{"compound": "4H-SiC", "space_group": "P63mc, hexagonal", "system": "defect pair of the F interstitial and Si on the C site, 4H polytype, charge +1, Cs symmetry, local vibrational mode: the highest of 2, in a phonon gap", "method": "r2SCAN meta-GGA", "remark": "its lab check passed, but had no case like this", "harmonic vibrational frequency shift on substituting ³⁰Si for the defect's ²⁸Si [1/cm]": -5.9}
{"compound": "monoclinic Ga2O3", "system": "defect pair of the H interstitial and Be replacing Ga, charge +1, at a 4-fold site of Ga, C1 symmetry, local vibrational mode: the highest of 3, mainly a stretch of O-H", "method": "r2SCAN meta-GGA", "remark": "a nearby empty level may soften the modes too much", "harmonic frequency shift on replacing the defect's hydrogen with deuterium [1/cm]": -995.8, "harmonic H/D frequency ratio with the defect's H replaced by D": 1.375, "change in harmonic vibrational frequency on ¹⁸O labelling of one ¹⁶O lying 0.97 Å from the H of the defect [1/cm]": -11.4}
{"compound": "beta-Si3N4", "system": "defect pair of P replacing Si and C replacing Si, charge -3, C1 symmetry, local vibrational mode: the 2nd highest of 5 found about its light atoms, in a phonon gap", "method": "r2SCAN meta-GGA", "remark": "its lab check passed, but had no case like this; the defect has a further local mode, which wasn't calculated; further local modes may be missing", "harmonic vibrational frequency shift on substituting ¹³C for the defect's ¹²C [1/cm]": -3.4, "harmonic wavenumber shift Δν for ¹⁵N-for-¹⁴N substitution at one nitrogen atom 1.71 Å from the defect's phosphorus [1/cm]": -1.9}
{"compound": "α-quartz SiO2", "system": "defect pair of the F interstitial and F replacing O, charge 0, C1 symmetry, local vibrational mode: the highest of 2, mainly a stretch of Si-F, in a phonon gap", "method": "r2SCAN meta-GGA", "remark": "its lab check passed, but had no case like this", "harmonic frequency shift on substituting ³⁰Si for ²⁸Si at a neighboring site 1.58 Å from the defect F atom [1/cm]": -10.2}
{"compound": "InGaZnO4", "space_group": "P2/m, monoclinic", "system": "defect pair of the O self-interstitial and Al replacing Zn, Ga and Zn ordered in rows, charge -1, C1 symmetry, local vibrational mode: the 2nd highest of 5 found about its light atoms", "method": "r2SCAN meta-GGA", "remark": "its lab check passed, but had no case like this; further local modes may be missing", "change in harmonic vibrational frequency on ¹⁸O labelling of one ¹⁶O lying 1.78 Å from the Al of the defect [1/cm]": -34.4}
{"compound": "wurtzite GaN", "space_group": "P63mc", "system": "Si on Ga's site next to interstitial N, charge 0, Cs symmetry, local vibrational mode: the 9th highest of 11, in a phonon gap", "method": "r2SCAN meta-GGA", "remark": "its lab check passed, but had no case like this", "harmonic wavenumber shift Δν for ¹⁵N-for-¹⁴N substitution at the defect's nitrogen atom [1/cm]": -0.9, "harmonic vibrational frequency shift on substituting ³⁰Si for the defect's ²⁸Si [1/cm]": -4.8}
{"compound": "baddeleyite-type HfO2", "system": "defect pair of the H interstitial and Ca replacing Hf, charge -1, C1 symmetry, local vibrational mode: the 2nd highest of 3, a bend or wag of H across its bond to O", "method": "r2SCAN meta-GGA", "harmonic frequency shift on replacing the defect's hydrogen with deuterium [1/cm]": -351.9, "harmonic H/D frequency ratio with the defect's H replaced by D": 1.390}
{"compound": "zincblende GaP", "system": "defect pair of Zn replacing Ga and O replacing P, charge 0, C3v symmetry, local vibrational mode: the 2nd highest of 2, in a phonon gap", "method": "r2SCAN meta-GGA", "remark": "its lab check passed, but had no case like this", "change in harmonic vibrational frequency upon ¹⁸O labeling of the ¹⁶O atom of the defect [1/cm]": -10.1}
{"compound": "cubic Y2O3", "space_group": "Ia-3", "system": "interstitial H, charge -1, C3 symmetry, local vibrational mode: the highest of 2, 2-fold degenerate", "method": "r2SCAN meta-GGA", "harmonic frequency shift on replacing the defect's hydrogen with deuterium [1/cm]": -319.6, "harmonic H/D frequency ratio with the defect's H replaced by D": 1.392}
{"compound": "bixbyite In2O3", "space_group": "Ia-3, cubic", "system": "defect pair of N replacing O and C replacing O, charge +3, C1 symmetry, local vibrational mode: the 6th highest of 7", "method": "r2SCAN meta-GGA", "remark": "its lab check passed, but had no case like this", "harmonic wavenumber shift Δν for ¹⁵N-for-¹⁴N substitution at the defect's nitrogen atom [1/cm]": -5.1, "harmonic vibrational frequency shift on substituting ¹³C for the defect's ¹²C [1/cm]": -2.6}
{"compound": "wurtzite ZnO", "system": "defect pair of the H interstitial and Na replacing Zn, charge 0, Cs symmetry, local vibrational mode: the 3rd highest of 4, a bend or wag of H across its bond to O", "method": "r2SCAN meta-GGA", "harmonic frequency shift on replacing the defect's hydrogen with deuterium [1/cm]": -218.4, "harmonic H/D frequency ratio with the defect's H replaced by D": 1.352}
{"compound": "baddeleyite (ZrO2)", "system": "defect pair of Si replacing Zr and C replacing O, charge +4, at a 3-fold site of O, C1 symmetry, local vibrational mode: the 3rd highest of 3", "method": "r2SCAN meta-GGA", "remark": "its lab check passed, but had no case like this", "harmonic vibrational frequency shift on substituting ¹³C for the defect's ¹²C [1/cm]": -5.4, "harmonic vibrational frequency shift on substituting ³⁰Si for the defect's ²⁸Si [1/cm]": -5.4}
{"compound": "zincblende Si0.5Ge0.5", "system": "defect pair of the O interstitial and the H interstitial, an ordered alloy, charge +1, C1 symmetry, local vibrational mode: the 3rd highest of 5 found about its light atoms", "method": "r2SCAN meta-GGA", "remark": "further local modes may be missing", "harmonic frequency shift on replacing the defect's hydrogen with deuterium [1/cm]": -31.3, "harmonic H/D frequency ratio with the defect's H replaced by D": 1.043, "change in harmonic vibrational frequency upon ¹⁸O labeling of the ¹⁶O atom of the defect [1/cm]": -30.9, "harmonic frequency shift on substituting ³⁰Si for ²⁸Si at a neighboring site 1.72 Å from the defect O atom [1/cm]": -5.9}
{"compound": "2H-MoS2", "system": "N replacing S, 2H polytype, at the measured lattice, charge 0, C3v symmetry, local vibrational mode: the highest of 3", "method": "r2SCAN meta-GGA", "harmonic wavenumber shift Δν for ¹⁵N-for-¹⁴N substitution at the defect's nitrogen atom [1/cm]": -17.4}
{"compound": "diamond cubic Si", "space_group": "Fd-3m", "system": "B on Si's site next to interstitial F, charge 0, C1 but nearly Cs symmetry, local vibrational mode: the highest of 4, mainly a stretch of Si-B", "method": "r2SCAN meta-GGA", "isotopic shift Δν in the harmonic approximation (¹⁰B relative to ¹¹B at the B atom of the defect) [1/cm]": 26.5, "harmonic frequency shift on substituting ³⁰Si for ²⁸Si at a neighboring site 1.77 Å from the defect F atom [1/cm]": -3.6}
{"compound": "α-Al2O3", "system": "defect pair of N replacing O and N replacing O, charge 0, C1 symmetry, local vibrational mode: the only one, shared by the defect's N and N", "method": "r2SCAN meta-GGA", "remark": "its lab check passed, but had no case like this; may lie within the host's longitudinal optical band", "Δω_harm (¹⁴N → ¹⁵N at both defect N sites) [1/cm]": -16.7}
{"compound": "B3 AlAs", "system": "defect pair of the H interstitial and O replacing As, charge 0, Cs symmetry, local vibrational mode: the 7th highest of 10 found about its light atoms, in a phonon gap", "method": "r2SCAN meta-GGA", "remark": "its lab check passed, but had no case like this; further local modes may be missing", "harmonic frequency shift on replacing the defect's hydrogen with deuterium [1/cm]": -3.7, "harmonic H/D frequency ratio with the defect's H replaced by D": 1.014, "change in harmonic vibrational frequency upon ¹⁸O labeling of the ¹⁶O atom of the defect [1/cm]": -5.3}
{"compound": "diamond-cubic Ge", "system": "defect pair of the O interstitial and the O interstitial, at the measured lattice, charge 0, Cs symmetry, local vibrational mode: the 4th highest of 4, shared by the defect's O and O", "method": "r2SCAN meta-GGA", "¹⁶O → ¹⁸O isotope shift of the harmonic frequency (both defect O atoms substituted) [1/cm]": -19.3}
{"compound": "2H-WS2", "space_group": "P63/mmc, hexagonal", "system": "H interstitial, 2H polytype, at the measured lattice, charge +1, D3h symmetry, local vibrational mode: the highest of 3, 2-fold degenerate", "method": "r2SCAN meta-GGA", "harmonic frequency shift on replacing the defect's hydrogen with deuterium [1/cm]": -461.3, "harmonic H/D frequency ratio with the defect's H replaced by D": 1.411}
{"compound": "C", "space_group": "Fd-3m", "system": "As on C's site next to interstitial C, charge 0, Cs symmetry, local vibrational mode: the 3rd highest of 4 found about its light atoms", "method": "r2SCAN meta-GGA", "remark": "the defect's name may not fit its relaxed structure; the defect has a further local mode, which wasn't calculated", "harmonic vibrational frequency shift on substituting ¹³C for the defect's ¹²C [1/cm]": -9.3}